Within r2SCAN, Pd19Tl5 (space group P4/mmm) is found to have a magnetic moment per atom of 0.0 μB/atom.
ThCuCsSe3 (space group Cmcm, #63) was studied in r2SCAN, where its magnetic moment per atom equals 0.0 μB/atom.
ordered In0.5Al0.5SiSe2S (space group I4/mcm, #140) was studied in r2SCAN+rVV10, where its magnetic moment per atom equals 0.0 μB/atom.
Within r2SCAN+U, Zn3PtW4O16 (space group P-1) is found to have a magnetic moment per atom of 0.0 μB/atom.
Within r2SCAN, Pt3Mg2Sc3 (space group P63/mcm, #193) is found to have a magnetic moment per atom of 0.0 μB/atom.
Within r2SCAN, Ca8Gd15AuO32 (space group Cm) (remark: the magnetic order is undecided) is found to have a magnetic moment per atom of 0.8 μB/atom.
Ca7Bi2SiO6 (space group Cmcm) was studied in r2SCAN, where its magnetic moment per atom equals 0.0 μB/atom.
Ni2Y3 (space group C2/m, #12) was studied in r2SCAN, where its magnetic moment per atom equals 0.1 μB/atom.
Within r2SCAN, TlVO3 (space group Pma2) is found to have a magnetic moment per atom of 0.0 μB/atom.
Within HSE06, TiAlAcSrO6 (space group R3m, #160) is found to have a magnetic moment per atom of 0.0 μB/atom.
Within r2SCAN, CaLi2K4SiAs4 (space group I-42m, #121) is found to have a magnetic moment per atom of 0.0 μB/atom.
Within r2SCAN, NbLuO4 (space group C2/m, #12) is found to have a magnetic moment per atom of 0.0 μB/atom.
Co16Al15B (space group P-1) was studied in r2SCAN, where its magnetic moment per atom equals 0.0 μB/atom.
Within r2SCAN, Cu8Sn (space group I4/mmm) is found to have a magnetic moment per atom of 0.0 μB/atom.
CsKGa2O(BO3)2 (space group C2221) was studied in r2SCAN, where its magnetic moment per atom equals 0.0 μB/atom.
Within r2SCAN, PbTaHf2B4 (space group Immm, #71) is found to have a magnetic moment per atom of 0.0 μB/atom.
Within r2SCAN, NiScB4 (space group Cmmm, #65) is found to have a magnetic moment per atom of 0.0 μB/atom.
Au14Pd2Ta3Ti9C8 (space group P-3m1, #164) was studied in r2SCAN, where its magnetic moment per atom equals 0.0 μB/atom.
LuGa3 (space group P63/mmc) was studied in BEEF-vdW, where its magnetic moment per atom equals 0.0 μB/atom.
Within r2SCAN, K3HgInTeS3 (space group P21/c) is found to have a magnetic moment per atom of 0.0 μB/atom.
Co3O4 (space group Fd-3m, #227) was studied in HSE06, where its magnetic moment per atom equals 0.0 μB/atom.
Within r2SCAN, Nb3La2Si4 (space group Pnma, #62) is found to have a magnetic moment per atom of 0.0 μB/atom.
Within r2SCAN, Ba2V2O5 (space group P4/mmm) is found to have a magnetic moment per atom of 0.0 μB/atom.
GaHf5Sb3 (space group P63/mcm, #193) was studied in r2SCAN, where its magnetic moment per atom equals 0.0 μB/atom.
Within r2SCAN, TmV31C31H (space group Cm, #8) (remark: 4f moments left out) is found to have a magnetic moment per atom of 0.0 μB/atom.
Cs15O4Te3 (space group P63/mmc) was studied in r2SCAN+rVV10 (remark: the magnetic order is undecided), where its magnetic moment per atom equals 0.0 μB/atom.
Pd2CdTe6 (space group C2/m, #12) was studied in r2SCAN+rVV10, where its magnetic moment per atom equals 0.0 μB/atom.
HgBaO2 (space group P63/mcm, #193) was studied in r2SCAN+rVV10, where its magnetic moment per atom equals 0.0 μB/atom.
Within vdW-DF3-opt2, AsP3 (space group Pm) is found to have a magnetic moment per atom of 0.0 μB/atom.
Within r2SCAN+rVV10, NaCr4Tc(CO)20(C2HNF2)3(CN)F2 (space group P1, #1) (remark: the magnetic order is undecided) is found to have a magnetic moment per atom of 0.1 μB/atom.
CrFeO3 (space group R3c, #161) was studied in r2SCAN+U, where its magnetic moment per atom equals 0.0 μB/atom.
Within r2SCAN, FeRhIrGe (space group I-4m2) is found to have a magnetic moment per atom of 1.0 μB/atom.